First-principles data

Pt$_2$CoMo (No. 59) was studied in DFT-r2SCAN, where its average volume per atom equals 14 Å^3/atom. MgTaO3 (P21/c) was studied in DFT-r2SCAN, where its average volume per atom equals 11 Å^3/atom. Within r²SCAN+rVV10, ZnY$_2$As$_2$Se (No. 160) is found to have an average volume per atom of 25 Å^3/atom. Within DFT-r2SCAN, CaAl2TaS6 (P21) is found to have an average volume per atom of 23 Å^3/atom. Within DFT-r2SCAN, Cr$_2$MgSi$_2$ (No. 139) is found to have an average volume per atom of 16 Å^3/atom. Within r²SCAN+U, La2NiIrO6 (P21/c) is found to have an average volume per atom of 12 Å^3/atom. Within DFT-r2SCAN, In$_4$FeSi$_5$ (No. 156) is found to have an average volume per atom of 21 Å^3/atom. Tl$_2$RuLa$_5$ (No. 55) was studied in DFT-r2SCAN, where its average volume per atom equals 32 Å^3/atom. Hf$_2$FeCuO$_6$ (No. 14) was studied in r²SCAN+U, where its average volume per atom equals 13 Å^3/atom. Within DFT-r2SCAN, HfGaAuO$_3$ (No. 61) is found to have an average volume per atom of 13 Å^3/atom. Within DFT-r2SCAN, Ag$_3$Y (No. 59) (nonmagnetic calculation) is found to have an average volume per atom of 20 Å^3/atom. Ti15Mn8Co8Ga (R3m) was studied in DFT-r2SCAN, where its average volume per atom equals 13 Å^3/atom.